Q: What does PBEsol+DMFT give for a hafnium substitutional on cobalt in B20 CoSi (25% Hf substitution)?
A: The largest lasting moment of a d shell in the paramagnet is 0.154 μB and the largest instantaneous moment of a d shell is 1.381 μB.

Task: estimate the r²SCAN result for a neutral iron vacancy in orthorhombic FePd2Ni5 intermetallic (Pbam, no. 55) (calculated in a cell of 32 atoms).
Answer: density of states within about 0.4 eV of the Fermi level 0.934 states/eV per atom, spin polarisation near the Fermi level -69.68 % and largest spin moment on one atom 3.323 μB